Calculated properties

[DFT-PBEsol] Ta2AlCo5 (space group C222) (remark: without LO-TO splitting): highest optical phonon frequency at Γ = 388 cm-1
[DFT (LDA)] B2 NiMn (space group Pm-3m), -0.8% uniaxial strain along [110]: electronic DOS in a window of about ±0.2 eV centered on the Fermi energy = 0.791 states/eV per atom, average vF = 3.277 10⁵ m/s, spin polarization ratio near the Fermi energy = -64.37 %, largest atomic spin magnetic moment = 3.343 Bohr magnetons
[DFT-PBEsol] CsRbPb2Br6 (space group Pmn21): unit cell dimension a = 4.534 Å, lattice constant b = 9.558 Å, cell parameter along the c axis = 16.46 Å, crystal density = 5.178 g cm⁻³, nearest-neighbor distance averaged over all atoms = 3.076 Å
[PET-MAD-S 1.6 (machine-learned potential)] ScAlF6 (space group Fm-3m): isotropic shear modulus μ (Hill approximation) = 54.98 GPa, E_VRH = 141.3 GPa, elastic constant C11 = 279.2 GPa, elastic constant C12 = 24.44 GPa, elastic constant C44 = 28.81 GPa, Poisson's ratio (Hill) = 0.285
[DFT-PBEsol] TiPtAl (space group P63/mmc), +2.4% uniaxial strain along [11-20]: cell volume per atom = 15.1 Å³ per atom
[DFT-r2SCAN] Zr2Al (space group I4/mcm), on the lattice of Zr2Si: ρλ along the c-axis = 9.378 10⁻¹⁶ Ω m²
[r2SCAN+rVV10] SnGeSeTe (space group P21/m), +2% uniaxial strain along [010], other dimensions held: strain-induced change in total energy = 2.440 meV per atom, applied uniaxial stress (σ > 0 for tension) = 1.363 GPa
[WC] Ca2SSe (space group R-3m): cell volume per atom = 23.9 Å³ per atom
[BEEF-vdW] Hf3CN2 (space group Immm): electronic DOS in a window of about ±0.2 eV centered on the Fermi energy = 0.260 states/eV per atom
[PET-MAD-S 1.6 (machine-learned potential)] Ge2SiC (space group P3m1) (remark: without LO-TO splitting): highest optical phonon frequency at Γ = 764 cm-1
[DFT-PBEsol] Li3H3I2ClBr3 (space group Cm), -0.5% biaxial strain in the (001) plane: strain-induced change in total energy = 0.090 meV per atom, ⟨σ∥⟩ (tension positive) = -0.121 GPa
[BLYP] SrNiGaGe2 (space group I4mm), on the lattice of SrNiSnGe2: electronic DOS in a window of about ±0.2 eV centered on the Fermi energy = 0.417 states/eV per atom